First-principles data

Calculations on Hg2PO3F (Ibam, no. 72) with r²SCAN+rVV10 yield an enthalpy of formation of -1.69 eV atom⁻¹. Calculations on Ca5S4Br2 (P-3m1, no. 164) with r²SCAN+rVV10 yield an enthalpy of formation of -2.39 eV atom⁻¹. Calculations on Na4B2O3Te2 (P321, no. 150) with DFT (PBE) yield an enthalpy of formation of -1.49 eV atom⁻¹. Calculations on Cs2Mn4S5 (C2/m, no. 12) with DFT (PBE) yield an enthalpy of formation of -0.89 eV atom⁻¹.